## amorphous In-Ga-Zn oxide (In:Ga:Zn = 1:2:1), O atom (bonded to 1 In, 1 Ga and 1 Zn at 1.84 to 2.05 Å), defect-free, quenched sample 6
HSE06 on r2SCAN geometries results
remark: such values missed their lab check; a learned potential made the glass
¹⁷O quadrupolar coupling constant C_Q: 5.53 MHz

## a-In-Zn-O (cation ratio In:Zn = 1:2), O atom (bonded to 1 In and 2 Zn; to 2 In and 2 Zn without the defect; 1.74 Å from the defect) at interstitial H (charge -1; as a hydroxyl; nearest metals Zn at 2.3 Å, Zn at 2.4 Å, In at 2.8 Å, Zn at 3.0 Å and In at 3.0 Å)
HSE06 on r2SCAN geometries results
remark: such values missed their lab check; a learned potential made the glass; it may ionize in a larger cell; metals trap two of the electrons, and in HSE06 such forms are almost never as stable as charge +1
¹⁷O quadrupolar coupling constant C_Q: -1.55 MHz

## a-Ga-Zn-O (cation ratio Ga:Zn = 1:2), O atom (bonded to 1 Ga and 3 Zn at 1.86 to 2.13 Å), pristine, quenched model 3
r2SCAN results
remark: such values missed their lab check; a learned potential made the glass
¹⁷O quadrupolar coupling constant C_Q: 2.71 MHz
quadrupolar asymmetry parameter η$_Q$: 0.79

## a-Ga-Zn-O (cation ratio Ga:Zn = 2:1), O atom (bonded to 1 Ga and 2 Zn; 2.81 Å from the defect) at interstitial H (charge -1; as H on metal; nearest metals Ga at 1.6 Å, Zn at 1.8 Å, Zn at 3.0 Å, Ga at 3.4 Å and Ga at 3.4 Å)
r2SCAN results
remark: such values missed their lab check; a learned potential made the glass; usually not the lowest form at this charge
¹⁷O quadrupolar coupling constant C_Q: 5.49 MHz
quadrupolar asymmetry parameter η$_Q$: 0.42